First-principles data

Within r2SCAN+rVV10, amorphous In42Ga25Sn21Zn12 oxide (remark: a learned potential made the glass) is found to have a density (d) of 6.239 g/cm^3, a Young modulus of 107 GPa, an average cation coordination number of 5.22, an average distance between bonded atoms of 2.059 angstrom and a ΔE_form of -1.80 eV per atom.
Within r²SCAN, amorphous Cu₆₀N₄₀ (at.%) (remark: a learned potential made the glass) is found to have a density (d) of 5.719 g/cm^3, an average number of nearest neighbors per atom of 7.64, an average distance between bonded atoms of 2.392 angstrom and a ΔE_form of 0.651 eV per atom.
amorphous Ge₃₇As₂₁Se₄₂ was studied in r2SCAN+rVV10 (remark: a learned potential made the glass), where its density (d) equals 4.667 g/cm^3, its Young modulus equals 28.4 GPa, its average number of nearest neighbors per atom equals 2.95, its average distance between bonded atoms equals 2.441 angstrom and its ΔE_form equals -0.0812 eV per atom.
Within r²SCAN, amorphous W₆₁Ni₃₉ (remark: a learned potential made the glass) is found to have a density (d) of 16.02 g/cm^3, an average number of nearest neighbors per atom of 12.5, an average distance between bonded atoms of 2.717 angstrom and a ΔE_form of 0.246 eV per atom.
amorphous (SnO₂)₀.₈₅₁(In₂O₃)₀.₀₆₄(ZnO)₀.₀₈₅ was studied in r2SCAN+rVV10 (remark: a learned potential made the glass), where its density (d) equals 6.458 g/cm^3, its Young modulus equals 125 GPa, its average cation coordination number equals 5.71, its average distance between bonded atoms equals 2.073 angstrom and its ΔE_form equals -1.73 eV per atom.
amorphous Hf36Al29Zr23Si12 oxide was studied in r2SCAN+rVV10 (remark: a learned potential made the glass), where its density (d) equals 6.016 g/cm^3, its Young modulus equals 133 GPa, its average cation coordination number equals 5.62, its average distance between bonded atoms equals 2.004 angstrom and its ΔE_form equals -3.47 eV per atom.
amorphous As₃₀Te₄₉Se₂₁ was studied in r2SCAN+rVV10 (remark: a learned potential made the glass), where its density (d) equals 5.218 g/cm^3, its Young modulus equals 17.3 GPa, its average number of nearest neighbors per atom equals 2.41, its average distance between bonded atoms equals 2.623 angstrom and its ΔE_form equals 0.0772 eV per atom.
amorphous (ZrO₂)₀.₈₀₂(La₂O₃)₀.₁₅(Ta₂O₅)₀.₀₄₈ was studied in r2SCAN+rVV10 (remark: a learned potential made the glass), where its density (d) equals 5.964 g/cm^3, its Young modulus equals 123 GPa, its average cation coordination number equals 6.66, its average distance between bonded atoms equals 2.226 angstrom and its ΔE_form equals -3.66 eV per atom.
amorphous Hf₀.₅₁Al₀.₄₉O₀.₉₅₂N₀.₅₃₅ was studied in r2SCAN+rVV10 (remark: a learned potential made the glass), where its density (d) equals 7.260 g/cm^3, its Young modulus equals 174 GPa, its average cation coordination number equals 5.23, its average distance between bonded atoms equals 2.016 angstrom and its ΔE_form equals -2.73 eV per atom.
Within r2SCAN+rVV10, amorphous (HfO₂)₀.₄₁(ZrO₂)₀.₃₅(TiO₂)₀.₂₄ (remark: a learned potential made the glass) is found to have a density (d) of 6.873 g/cm^3, a Young modulus of 137 GPa, an average cation coordination number of 6.37, an average distance between bonded atoms of 2.085 angstrom and a ΔE_form of -3.60 eV per atom.
amorphous Co₆₉P₂₄C₇ was studied in r²SCAN (remark: a learned potential made the glass), where its density (d) equals 7.634 g/cm^3, its average number of nearest neighbors per atom equals 10.9, its average distance between bonded atoms equals 2.417 angstrom and its ΔE_form equals -0.0951 eV per atom.
amorphous Zr81Sr19 oxide was studied in r2SCAN+rVV10 (remark: a learned potential made the glass), where its density (d) equals 5.190 g/cm^3, its Young modulus equals 110 GPa, its average cation coordination number equals 6.49, its average distance between bonded atoms equals 2.232 angstrom and its ΔE_form equals -3.61 eV per atom.
amorphous Fe₇₃Nb₅B₂₂ was studied in r²SCAN (remark: a learned potential made the glass), where its density (d) equals 7.409 g/cm^3, its average number of nearest neighbors per atom equals 12.2, its average distance between bonded atoms equals 2.483 angstrom and its ΔE_form equals 0.00991 eV per atom.
amorphous Ge₁₇Sb₄₈Te₃₅ was studied in r2SCAN+rVV10 (remark: a learned potential made the glass), where its density (d) equals 5.926 g/cm^3, its Young modulus equals 27.4 GPa, its average number of nearest neighbors per atom equals 2.93, its average distance between bonded atoms equals 2.821 angstrom and its ΔE_form equals 0.0791 eV per atom.
amorphous Ti79Hf21 oxide was studied in r2SCAN+rVV10 (remark: a learned potential made the glass), where its density (d) equals 5.220 g/cm^3, its Young modulus equals 128 GPa, its average cation coordination number equals 5.90, its average distance between bonded atoms equals 1.984 angstrom and its ΔE_form equals -3.39 eV per atom.
Within r2SCAN+rVV10, amorphous Al₀.₅₈Hf₀.₂₇Si₀.₁₅O₀.₆₈₄N₀.₆₈₄ (remark: a learned potential made the glass) is found to have a density (d) of 5.280 g/cm^3, a Young modulus of 174 GPa, an average cation coordination number of 4.67, an average distance between bonded atoms of 1.927 angstrom and a ΔE_form of -2.29 eV per atom.
amorphous Fe₆₄Si₁₀B₂₆ was studied in r²SCAN (remark: a learned potential made the glass), where its density (d) equals 6.858 g/cm^3, its average number of nearest neighbors per atom equals 11.8, its average distance between bonded atoms equals 2.422 angstrom and its ΔE_form equals -0.0624 eV per atom.
Within r2SCAN+rVV10, amorphous (Ta₂O₅)₀.₃₇(ZnO)₀.₅₅₁(La₂O₃)₀.₀₈ (remark: a learned potential made the glass) is found to have a density (d) of 7.212 g/cm^3, a Young modulus of 97.6 GPa, an average cation coordination number of 5.45, an average distance between bonded atoms of 2.068 angstrom and a ΔE_form of -2.75 eV per atom.
Within r2SCAN+rVV10, amorphous (ZnO)₀.₈(SiO₂)₀.₂ (remark: a learned potential made the glass) is found to have a density (d) of 4.846 g/cm^3, a Young modulus of 84.9 GPa, an average cation coordination number of 4.17, an average distance between bonded atoms of 1.916 angstrom and a ΔE_form of -1.94 eV per atom.
amorphous Co₇₇Ta₁₇W₆ was studied in r²SCAN (remark: a learned potential made the glass), where its density (d) equals 11.76 g/cm^3, its average number of nearest neighbors per atom equals 12.6, its average distance between bonded atoms equals 2.597 angstrom and its ΔE_form equals 0.0987 eV per atom.
Within r2SCAN+rVV10, amorphous (Ta₂O₅)₀.₅₈₇(ZrO₂)₀.₄₁₃ (remark: a learned potential made the glass) is found to have a density (d) of 7.274 g/cm^3, a Young modulus of 105 GPa, an average cation coordination number of 5.93, an average distance between bonded atoms of 2.015 angstrom and a ΔE_form of -3.18 eV per atom.
amorphous (TiO₂)₀.₈₅₇(La₂O₃)₀.₁₀₉(Ta₂O₅)₀.₀₃₄ was studied in r2SCAN+rVV10 (remark: a learned potential made the glass), where its density (d) equals 4.809 g/cm^3, its Young modulus equals 116 GPa, its average cation coordination number equals 6.13, its average distance between bonded atoms equals 2.100 angstrom and its ΔE_form equals -3.41 eV per atom.
amorphous (La₂O₃)₀.₅₀₅(Al₂O₃)₀.₂₉₇(ZrO₂)₀.₁₉₈ was studied in r2SCAN+rVV10 (remark: a learned potential made the glass), where its density (d) equals 5.319 g/cm^3, its Young modulus equals 91.0 GPa, its average cation coordination number equals 5.85, its average distance between bonded atoms equals 2.282 angstrom and its ΔE_form equals -3.58 eV per atom.
Within r2SCAN+rVV10, amorphous (HfO₂)₀.₈(SiO₂)₀.₀₉₂(Al₂O₃)₀.₀₂₆(TeO₂)₀.₀₈₂ (remark: a learned potential made the glass) is found to have a density (d) of 8.201 g/cm^3, a Young modulus of 135 GPa, an average cation coordination number of 5.95, an average distance between bonded atoms of 2.061 angstrom and a ΔE_form of -3.41 eV per atom.
Within r2SCAN+rVV10, amorphous (TiO₂)₀.₈₉₅(La₂O₃)₀.₀₅₃(HfO₂)₀.₀₅₃ (remark: a learned potential made the glass) is found to have a density (d) of 4.574 g/cm^3, a Young modulus of 130 GPa, an average cation coordination number of 6.02, an average distance between bonded atoms of 2.032 angstrom and a ΔE_form of -3.39 eV per atom.
amorphous (GeO₂)₀.₇₅₇(Ta₂O₅)₀.₀₈₁(ZnO)₀.₁₆₂ was studied in r2SCAN+rVV10 (remark: a learned potential made the glass), where its density (d) equals 4.603 g/cm^3, its Young modulus equals 58.0 GPa, its average cation coordination number equals 4.40, its average distance between bonded atoms equals 1.829 angstrom and its ΔE_form equals -1.92 eV per atom.
amorphous Ga₁₈Ge₂₅As₂₇Se₃₀ was studied in r2SCAN+rVV10 (remark: a learned potential made the glass), where its density (d) equals 4.940 g/cm^3, its Young modulus equals 43.8 GPa, its average number of nearest neighbors per atom equals 3.33, its average distance between bonded atoms equals 2.477 angstrom and its ΔE_form equals -0.176 eV per atom.
amorphous (In₂O₃)₀.₃₉₄(Ga₂O₃)₀.₁₈₁(SnO₂)₀.₂₈₃(ZnO)₀.₁₄₂ was studied in r2SCAN+rVV10 (remark: a learned potential made the glass), where its density (d) equals 6.428 g/cm^3, its Young modulus equals 111 GPa, its average cation coordination number equals 5.30, its average distance between bonded atoms equals 2.074 angstrom and its ΔE_form equals -1.81 eV per atom.
Within r²SCAN, amorphous W₅₄Ta₃₃N₁₃ (remark: a learned potential made the glass) is found to have a density (d) of 16.87 g/cm^3, an average number of nearest neighbors per atom of 11.8, an average distance between bonded atoms of 2.847 angstrom and a ΔE_form of 0.0598 eV per atom.
amorphous Si₀.₉₃Zr₀.₀₇O₀.₂₅₅N₁.₁₆₃ was studied in r2SCAN+rVV10 (remark: a learned potential made the glass), where its density (d) equals 3.194 g/cm^3, its Young modulus equals 218 GPa, its average cation coordination number equals 4.13, its average distance between bonded atoms equals 1.772 angstrom and its ΔE_form equals -1.39 eV per atom.
Within r2SCAN+rVV10, amorphous (SiO₂)₀.₅₄(B₂O₃)₀.₂₄₈(P₂O₅)₀.₂₁₂ (remark: a learned potential made the glass) is found to have a density (d) of 2.294 g/cm^3, a Young modulus of 51.0 GPa, an average cation coordination number of 3.74, an average distance between bonded atoms of 1.528 angstrom and a ΔE_form of -2.60 eV per atom.
amorphous (ZnO)₀.₈₇(Ga₂O₃)₀.₁₃ was studied in r2SCAN+rVV10 (remark: a learned potential made the glass), where its density (d) equals 5.397 g/cm^3, its Young modulus equals 92.8 GPa, its average cation coordination number equals 4.20, its average distance between bonded atoms equals 1.958 angstrom and its ΔE_form equals -1.66 eV per atom.